Calculated properties

DFT-r2SCAN gives TlBH4 in P42/nmc a position of the strongest Raman peak between 1500 and 3000 cm⁻¹ of 2312 cm^-1, a Raman scattering efficiency of the strongest peak in the 1500–3000 cm⁻¹ range of 623.9 10⁻⁹ per cm and steradian, a total Raman scattering efficiency in the 1500–3000 cm⁻¹ range (excluding LO modes) of 661.7 10⁻⁹ per cm and steradian and a fraction of the full spectrum's integrated Raman intensity due to the strongest line from 1500 to 3000 cm⁻¹ of 81 %.